Computed values

With HSE, we obtain for the (100) ScZrTe surface (space group P4/nmm) (12.2-Å-thick slab) a D(E) averaged from about 0.2 eV below to about 0.2 eV above E_F of 0.560 states/eV per atom.
Calculations on the (100) HfCoPt2 surface (space group I4/mmm) (7.8-Å-thick slab) with GGA-PBEsol yield a D(E) averaged from about 0.2 eV below to about 0.2 eV above E_F of 0.883 states/eV per atom, a spin polarization P close to the Fermi level of -47.81 % and a maximum local spin moment of 1.779 μ_B.